DFT results

rev-vdW-DF2 run on hydroxylated (001) face of monoclinic-phase HfO2 with bridge-bonded OH at an areal density of 7.6 nm⁻², band of the bend of OH bonded to two Hf (the 3rd highest in wavenumber of 3 such; 3 modes per cell) at the reacting site before the step O-H* + MoO2Cl2 → O-MoO2Cl* + HCl, 1.1 nm² cell (remark: not checked against measurements; less sure, as it couples to atoms that were held) finished: infrared intensity (per cell, field normal to the surface) = 49 km/mol
rev-vdW-DF2 run on Q³ α-cristobalite SiO2(101) surface (4.9 SiOH nm⁻²), band of the O-H stretch of OH bonded to Si (one mode per cell) at the reacting site after the step Hf-O-H* + TiCl4 → Hf-O-TiCl3* + HCl (earlier: HfCl4 binds at O-H and loses Cl as HCl, then H2O replaces the grafted group's Cl with OH, releasing HCl (three times)), 1.6 nm² cell (remark: not checked against measurements; the product may have lower forms) finished: infrared intensity (per cell, field normal to the surface) = 2.6 km/mol